Computed values

2H-tungsten(IV) selenide (P63/mmc, no. 194), gold on the tungsten site / r²SCAN+rVV10 / nearest-neighbour Au–Se distance, charge state +1 2.47 angstrom / gold displacement from the lattice site in the +1 charge state 0.55 angstrom